Calculated properties

| compound | symmetry | case | functional | remark | result |
|---|---|---|---|---|---|
| F on the O site of o-Hf0.5Zr0.5O2 sandwiched between TiN(111) electrodes having 5.6 more O per nm² | - | 7.1 Å from the electrode's outer plane at interface 1, in the orthorhombic Hf0.5Zr0.5O2, at a site bonded to 2 Hf + 1 Zr, 6.3×10¹³ per cm² | r2SCAN | one site in one model; the oxide holds a little charge at the Fermi level | charge state q(EF = EF,electrode) 0.00 e |
| the gas-phase dissociative electron attachment e⁻ + Mo(NtBu)H → Mo(NtBu)⁻ + H | - | - | ωB97M-V//ωB97X-D3(BJ) | not checked against measurements | thermochemical threshold at 0 K 2.21 eV |
| gaseous AlMe2(OMe)⁺ | - | doublet, cation of: methoxodimethylaluminium | ωB97X-D3(BJ) | - | ZPVE 3.049 eV |
| amorphous Al2O3 film on amorphous InGaZn4O7 | - | Zn atom (bonded to 3 O at 1.84 to 1.95 Å; 1.8 Å from the defect's centre; 1.6 Å into the amorphous InGaZn4O7 from the interface) at an O vacancy with added 2 H (charge +4; 0.1 Å into the amorphous InGaZn4O7 from the interface) in a stack | HSE06 ΔSCF | atoms' shifts narrowly missed their lab check; one small model of the interface; includes a wider rearrangement of the stack; the passivant doesn't stay bonded at the defect | Zn 2p XPS peak shift toward higher binding energy from the average position inside the amorphous InGaZn4O7 before the defect is introduced 2.24 eV |
| wurtzite-type Al0.83Sc0.17N with lanthanum substituted on 2.08% of the cation sites | - | stress-free, one quasi-random Al39Sc8LaN48 cell | r²SCAN+rVV10 | - | effective coordination number of aluminum 4.0; average bond distance of Al to its bonded neighbors 1.903 Å; effective coordination number of lanthanum 4.0; average bond distance of La to its bonded neighbors 2.285 Å; effective coordination number of scandium 4.0; average bond distance of Sc to its bonded neighbors 2.064 Å |
| monoclinic hafnium(IV) oxide | - | fluorine interstitial neighboring a hydrogen interstitial, charge -1, spin 1/2, about C1 symmetry, nucleus: F with 3 Hf at 2.10 to 2.49 Å and 2 O at 2.25 Å, part of the defect, 3.45 Å from the atom with the most spin | DD-PBE0 on HSE06 geometries | this charge is never the stable one | a_iso(¹⁹F) 3.96 MHz; ¹⁹F dipolar hyperfine coupling T (A∥ = A_iso + 2T) 2.54 MHz; atomic spin population (Voronoi partitioning) 0.003 electrons |
| AlCl3 over fluorinated m-ZrO2(001) (7.5 F_br per nm²) | - | coverage 0.93 per nm², intact | ωB97M-V//r²SCAN+rVV10 | not checked against measurements | adsorption energy with respect to 1/2 Al2Cl6(g) -1.70 eV |
| CuAu-ordered GaAlAs2 | P-4m2 | Mo on Ga's site, an ordered alloy | DD-RSH-CAM | less sure for a partly filled d or f shell | trap level Et − Ev (0/+1) 1.00 eV; trap depth Ec − Et (0/+1) 1.04 eV; trap level Et − Ev (-1/0) 1.54 eV; trap depth Ec − Et (-1/0) 0.49 eV |
| (010) face of MnP-type NiSi with an isolated Ti adatom in each surface cell | - | 114 Å² surface cell | LAK + Boltzmann transport | the same calculation in r2SCAN missed its lab check on pure metals | surface diffuseness 1 − p (0 = fully specular) 0.775; ⟨Δρ·d⟩ per surface, average over current directions, thick film 16.86 μΩ cm nm; thickness-normalised excess resistivity Δρ·d for one surface of a thick film, current in the [100] direction 13.15 μΩ cm nm; thickness-normalised excess resistivity Δρ·d for one surface of a thick film, current in the [001] direction 20.57 μΩ cm nm; diffuse-scattering cross-section of a single defect 42.8 Å²; Δ(ρt)/nd with nd in nm⁻² (clean surface as reference) 9.30 μΩ cm nm |
| surface reaction Al(CH3)3F_ads → Al(CH3)2F_ads + CH3_ads over Mo(321) | - | - | harmonic transition-state theory on optB88-vdW//rev-vdW-DF2 | the same calculation in rev-vdW-DF2 missed its lab check on barriers; a bond is so stretched that an adsorbate may be little more than its pieces; the barrier may be far too high, as the path may not begin at the reactant's lowest pose; the path may not begin at the reactant's pose | decadic logarithm of the forward rate coefficient in s⁻¹ at 200 °C 10.4; decadic logarithm of the forward rate coefficient in s⁻¹ at 300 °C 10.9; decadic logarithm of the forward rate coefficient in s⁻¹ at 400 °C 11.3 |
| amorphous In-Ga-Zn oxide (In:Ga:Zn = 2:2:1) | - | O atom (neighbours Ga at 1.89 Å (which has 4 O), In at 2.12 Å (6 O), In at 2.31 Å (5 O)), defect-free, quenched sample 1 | r²SCAN ΔSCF | not checked against measurements; a learned potential made the glass | O 1s XPS binding energy shift vs. the mean over O atoms in the defect-free film 0.32 eV |
| amorphous MoO3 with 4.1 OH/nm² (model of the native oxide on Mo) | - | reaction HfCp2Me2 → Hf(C5H5)2Me* + Me* (HfCp2Me2 = bis(cyclopentadienyl)dimethylhafnium), 1.46 nm² cell, gas at 10 Pa | transition-state theory on optB88-vdW//r²SCAN+rVV10 | r2SCAN+rVV10 missed its lab check on sticking probabilities; an upper limit; from a constrained structure, not a true saddle; one patch of a glass that a learned potential made; with estimated vibrations | log10 of the rate constant from the adsorbed state in s⁻¹ at 250 °C 3.6 |
| a-Ga-Zn-O (cation ratio Ga:Zn = 1:5) | - | O atom (neighbours Ga at 1.87 Å (which has 4 O), Zn at 2.00 Å (4 O), Zn at 2.06 Å (3 O), Zn at 2.08 Å (4 O)), defect-free, quenched sample 1 | HSE06 ΔSCF on r²SCAN geometries | not checked against measurements; a learned potential made the glass | O 1s XPS binding energy shift vs. the mean over O atoms in the defect-free film 0.28 eV |
| amorphous InGaZnO4 (cooled at 3 K/ps) | - | O atom (bonded to 3 In and 1 Zn; 3.80 Å from the defect) at an O vacancy holding one H (charge -1; as H on metal; the missing O was bonded to 2 In and 1 Ga; nearest metals Ga at 1.7 Å, In at 1.8 Å, In at 2.2 Å, Ga at 3.3 Å and Zn at 3.5 Å) | r2SCAN | not checked against measurements; a learned potential made the glass; it may ionize in a larger cell; metals trap two of the electrons, and in HSE06 such forms are almost never as stable as charge +1; without the cell's charged background, about 0.2 eV higher per unit of positive charge; with the core hole its sign may differ | initial-state O 1s core-level shift (CLS) from the mean O binding energy in the defect-free film -0.14 eV; initial-state O 1s core-level shift (CLS) from the same atom's binding energy in the pristine structure -0.28 eV |
| aqueous reaction H2O2 + H14Si9 (SMILES [SiH2]1[SiH]2[SiH2][SiH]3[SiH2][SiH]1[SiH2][SiH]3[SiH2]2) → H2O + H14OSi9 (SMILES O[Si]12[SiH2][SiH]3[SiH2][SiH]([SiH2][SiH]1[SiH2]3)[SiH2]2) | - | undissociated molecules at 1 mol/L in pure water, no explicit solvent | r²SCAN-D4/SMD//B3LYP-D4 | checked against only a few measurements | ΔG at 25 °C -391.5 kJ mol⁻¹ |
| gas-phase ion-pair formation e⁻ + TiCpBr3 → TiCpBr2⁺ + Br⁻ + e⁻ | - | - | PBE0-D3(BJ)//ωB97X-D3(BJ) | not checked against measurements | thermochemical threshold at 0 K 7.31 eV |
| amorphous 2:1:3 indium-gallium-zinc oxide | - | H on metal at an O vacancy holding one H (charge +1) | r2SCAN | such values missed their lab check, which had only other elements; a learned potential made the glass | absolute ²H quadrupole coupling constant C_Q, averaged over 6 sites 0.052 MHz; ²H nuclear quadrupole coupling constant C_Q (absolute value, minimum over 6 sites) 0.036 MHz; magnitude of the ²H NQCC C_Q, highest of 6 sites 0.066 MHz; spread (1 s.d.) in the absolute value of the nuclear quadrupole coupling constant C_Q of ²H among 6 sites 0.012 MHz |
| TiAl (titanium monoaluminide) | P4/mmm, No. 123 | Ti randomly substituted for Al, 2.9 per 100 lattice sites, or 6% of the Al sites, atoms at rest, averaged over directions | PBEsol + Kubo-Greenwood | not checked against measurements | electrical resistivity in the T → 0 limit 57.4 μΩ-cm; concentration-normalised residual resistivity of the defects 20 μΩ cm per % of sites |
| gas-phase dissociative electron attachment e⁻ + TaCl5(NHMe2) → TaCl4(NHMe2)⁻ + Cl | - | - | ωB97M-V//ωB97X-D3(BJ) | not checked against measurements | thermochemical threshold at 0 K 1.98 eV |
| Co (cobalt metal) | P6_3/mmc, No. 194 | freestanding [0001]-oriented nanowire, 0.85 nm in diameter,, 22 atoms per repeat, 300 K, current along the wire | PBEsol | not checked against measurements; a lower magnetic state may have been missed | ballistic conductance Gb 7.95 G₀; ballistic Landauer conductance per cross-sectional area G/A 1.07 ×10¹⁵ S/m²; Sharvin conductance per unit area relative to the bulk value 0.775; relative conductivity σ/σ_bulk (constant-τ approximation, same τ for both) 0.769; percentage of ballistic conductance carried by majority-spin electrons 49 % |
| Si (elemental silicon) | - | boron substitutional neighboring a selenium substitutional, charge +1, C3v symmetry, local vibrational mode: the only one, 2-fold degenerate | PBEsol at r²SCAN's lattice | - | ω_harm (64-site cell) 643 1/cm |
| neutral Sr atom interacting with a neutral W atom in vacuum | - | lowest electronic state found, spin-unrestricted | scalar-relativistic r²SCAN | - | ⟨S²⟩ at 1.4 Å 2.01; ⟨S²⟩ at 1.5 Å 1.01; ⟨S²⟩ at 1.6 Å 1.01; ⟨S²⟩ at 1.8 Å 1.01; ⟨S²⟩ at 2 Å 6.09; ⟨S²⟩ at 2.2 Å 6.19 |
| a free-standing (101) film of 4 cation layers cut from anatase (I41/amd) TiO2 | - | 2×1 cell, with 1 NH3 taken up on each face per 39 Å² cell | r²SCAN+rVV10 | not checked against measurements | diagonal component of the surface stress tensor along the 7.55 Å cell edge (tension positive) 2.07 N/m; diagonal component of the surface stress tensor perpendicular to the 7.55 Å lattice vector (tension taken as positive) 1.27 N/m; magnitude of the surface stress fxy (x along the 7.55 Å cell edge) 0.00 N/m |
| reaction 2 Ru(C6H6)(chd)(g) + 9 SiH2Cl2(g) → Ru2Si3(s) + 4 C6H6(g) + 6 SiHCl3(g) + 8 H2(g) | - | chd: 1,3-cyclohexadiene | CCSD(T) with measured sublimation enthalpies and rev-vdW-DF2's formation energy of the solid | - | enthalpy of reaction at 298 K -5.74 eV |